Computed values

formula, symmetry, theory, remark, energy of mixing from MgB2 and CdB2 in the P6/mmm structure [meV/atom]
ordered Mg0.75Cd0.25B2, No. 191, LAK, doubtful: it includes the strain energy of another functional's geometry, 21.88